Simulation summary

Formula; Space group; Functional; Formation energy [eV/atom]; observed
cadmium selenate; Pmn21; r2SCAN meta-GGA; -0.98; CdSeO4 (phase not stated): formation enthalpy -151.3 kcal/mol (298 K)
K3Br2Cl; P-3m1; r2SCAN meta-GGA; -2.07; -
RhNi3Sb8; P2/m; r2SCAN meta-GGA; -0.26; -
Zr3PtPb4O12; R3c; r2SCAN meta-GGA; -2.24; -
Ca2Ag3TaO6; C2/m; r2SCAN meta-GGA; -2.15; -
fluorite-type copper dialuminide; -; r2SCAN meta-GGA; -0.21; CuAl2 (I4/mcm): formation enthalpy -9.75 kcal/mol (298 K)
BiNbTa2; P4/mmm; r2SCAN+rVV10; 0.01; -
HgCs; R-3m; r2SCAN meta-GGA; -0.25; -
AuPd2Hf; I4/mmm; r2SCAN meta-GGA; -0.76; -
Na2(BH4)(NH2); Pmma; r2SCAN meta-GGA; -0.38; -
Hf5TlN4; R-3m; r2SCAN meta-GGA; -1.51; -
AlAcO3; P63/mmc; r2SCAN meta-GGA; -3.55; -